The 193Ir nuclear gamma resonance (NGR) spectrum of Al4IrLa (#51) was studied in r2SCAN, where its electric quadrupole splitting at the iridium nucleus equals -1.77 mm/s, its electric field gradient V_zz at Ir equals -11.5 ×10²¹ V/m² and its asymmetry parameter of the electric field gradient at Ir equals 0.07.

IrRh4Cr (#65) was studied in r2SCAN, where its abs(C_Q) for Ir equals 125 MHz and its highest NQR transition frequency for Ir equals 63.5 MHz.

C12H10Br2HgN2 (#2) was studied in r²SCAN+rVV10, where its electric field gradient V_zz at Hg equals -17.9 ×10²¹ V/m², its asymmetry parameter of the electric field gradient at Hg equals 0.37, its abs(C_Q) for Hg equals 168 MHz and its highest NQR transition frequency for Hg equals 85.7 MHz.

Within r2SCAN, Mg8IrBi2 (C2/m) is found to have an electric field gradient V_zz at Ir of 7.23 ×10²¹ V/m², an asymmetry parameter of the electric field gradient at Ir of 0.45, an abs(C_Q) for Ir of 143 MHz, a highest NQR transition frequency for Ir of 73.7 MHz and an asymmetry parameter of the electric field gradient at Bi of 0.14.

CaO3 (#41) (at a temperature of 300 K) was studied in r2SCAN, where its percent of heat-carrying phonon scattering due to four-phonon processes equals 26 and its percentage contribution of tunneling to thermal conductivity equals 9.

TiGe2O6 (#15) was studied in GW (G₀W₀@r²SCAN), where its theoretical smallest valence-to-conduction band separation at the same k-point equals 5.88 eV, its theoretical band gap with SOC equals 5.82 eV and its theoretical SOC-corrected minimum direct gap equals 5.88 eV.

Within r2SCAN, the 189Os nuclear gamma resonance (NGR) spectrum of OsHgCa2O6 (#146) is found to have an Os Mössbauer quadrupole coupling constant e²qQ of -15.47 mm/s, an electric field gradient V_zz at Os of -21.7 ×10²¹ V/m² and an asymmetry parameter of the electric field gradient at Os of 0.70.

In2Sr2Ba3 (#166) was studied in r2SCAN, where its electric field gradient V_zz at Sr equals 0.87 ×10²¹ V/m², its asymmetry parameter of the electric field gradient at Sr equals 0.00, its abs(C_Q) for Sr equals 6.43 MHz, its highest NQR transition frequency for Sr equals 1.07 MHz and its electric field gradient V_zz at In equals -0.47 ×10²¹ V/m².

hafnium oxide (111) [Fm-3m] on top of 6H silicon carbide (0001)B was studied in r²SCAN+rVV10, where its separation work equals 1.25 J m⁻², its shortest interatomic distance across the interface equals 1.69 Å and its interface dipole potential step ΔV equals -1.94 eV.

PdIrHf2 (#12) was studied in r2SCAN, where its electric field gradient V_zz at Ir equals 27.2 ×10²¹ V/m², its asymmetry parameter of the electric field gradient at Ir equals 0.39, its abs(C_Q) for Ir equals 537 MHz and its highest NQR transition frequency for Ir equals 275 MHz.

Within r²SCAN + spin-orbit coupling, Pt2Ni5Co (#12) is found to have an anisotropy constant K of 2.93 MJ/m³, an anisotropy energy E_ani of 0.29 meV per magnetic atom, a magnetic anisotropy field H_K of 9.0 T, a magnetic hardness parameter κ of 2.33 and a BH_max limit of 135 kJ/m³.

single-layer molybdenum ditelluride/aluminum (110) was studied in r²SCAN+rVV10, where its E_vac(with sheet) − E_vac(without sheet) equals 0.018 eV.

Au(111) on Si-ended RuSi(111) (caesium chloride structure) was studied in r²SCAN+rVV10, where its θ_c equals 39 deg.

MoBe22 (Fd-3m) was studied in r2SCAN, where its first (lowest) plasmon energy equals 19.62 eV.

Within r2SCAN, In2Pt2CoSc5 (#127) is found to have an electric field gradient V_zz at Co of 0.29 ×10²¹ V/m², an abs(C_Q) for Co of 2.92 MHz, a highest NQR transition frequency for Co of 0.626 MHz, an electric field gradient V_zz at Pt of -17.3 ×10²¹ V/m² and an asymmetry parameter of the electric field gradient at Pt of 0.68.

Nb2PS10 (#18) was studied in r²SCAN+rVV10 and r²SCAN, where its h⁺ polaron eff. mass equals 3.0 m₀.